[DFT-r2SCAN] Cs4CaCdO4 [P21212]: magnetization M = 0.00 μB/atom
[r2SCAN+rVV10] PdCl₃ [C2/c]: V/N = 22.1 Å³ per atom
[r2SCAN+U, with Eu²⁺ and U = 5 eV] LiEuP [P6₃/mmc]: lowest empty 4f level in r2SCAN+U = 8.9 eV, energy position of the topmost occupied 4f state from r²SCAN+U = -1.3 eV
[DFT-PBE] B2 HfCo [Pm3̄m]: mass density = 12.39 g/cm³, formation energy ΔEcp relative to the most competing phases = -54 meV atom⁻¹, E_coh per atom = 6.10 eV/atom, total DOS at the Fermi energy = 0.62 per eV per atom
[DFT-r2SCAN] ZnSiF₆ [R3̄]: V/N = 11.0 Å³ per atom
[DFT-r2SCAN] VMo₂N₃ [P6̄m2]: V/N = 9.5 Å³ per atom
[DFT-PBE] BaAgAs [P6₃/mmc]: formation energy from the elements = -0.81 eV/atom
[DFT-HSE06] La2SbO2 [I4/mmm]: formation energy from the elements = -2.83 eV/atom
[LDA against the same mixture] ThRu₃Si₂ [P6/mmm], compare: mixture: formation energy with respect to competing phases (LDA) = 47 meV atom⁻¹
[DFT-r2SCAN] CsAu [P6₃/mmc]: mass density = 6.84 g/cm³, formation energy ΔEcp relative to the most competing phases = 52 meV atom⁻¹, E_coh per atom = 2.37 eV/atom, total DOS at the Fermi energy = 0.00 per eV per atom; vs measured: CsAu (CsCl type, Pm-3m): density 7.065 g/cm³
[DFT-r2SCAN] TaIr₂ [Cmcm]: formation energy from the elements = -0.54 eV/atom
[DFT-r2SCAN] Lu₃Ir₇CuB₂ [C2], spin-restricted: formation energy from the elements = -0.58 eV/atom
[DFT-PBE] PrPdSn [P6̄2m]: mass density = 8.51 g/cm³, formation energy ΔEcp relative to the most competing phases = -85 meV atom⁻¹, total DOS at the Fermi energy = 0.36 per eV per atom
[r2SCAN+rVV10] Ba₂CuO₂Cl [P3̄m1]: formation energy from the elements = -2.33 eV/atom
[DFT-PBE] WIrSi [Pnma]: formation energy from the elements = -0.37 eV/atom
[PBE force theorem, Monte Carlo] MnH₂ [I4/mmm], transition: Curie: TC (magnetic force theorem) = 1080 K